{"compound": "wurtzite CdS", "space_group": "P63mc", "system": "-0.5% uniaxial strain along [1-100]", "method": "DFT (PBEsol)", "directional harmonic mean hole mass ⟨1/m_h*⟩⁻¹ [m0]": 0.337, "E(ε) − E(0) [meV per atom]": 0.125, "uniaxial stress (tension positive) [GPa]": -0.246, "experimental value": "unstrained CdS (wurtzite, P63mc): hole mass = 0.8 m_e"}
{"compound": "CuNCO", "space_group": "P2₁/m", "system": "(001) in-plane biaxial strain of -1.5%", "method": "DFT (LDA)", "directional harmonic mean hole mass ⟨1/m_h*⟩⁻¹ [m0]": 1.678}
{"compound": "gamma-Si₃N₄", "system": "-0.8% uniaxial deformation along [110]", "method": "DFT (PBEsol)", "remark": "doubtful", "directional harmonic mean hole mass ⟨1/m_h*⟩⁻¹ [m0]": 0.757}
{"compound": "CaZn₂O₃", "space_group": "Immm", "method": "DFT (PBEsol)", "directional harmonic mean hole mass ⟨1/m_h*⟩⁻¹ [m0]": 1.104, "modulus of rigidity (Hill average) [GPa]": 52.58, "modulus of elasticity (Hill average) [GPa]": 139.6, "ν_H": 0.328, "longitudinal sound velocity v_l (polycrystalline) [km s⁻¹]": 6.212}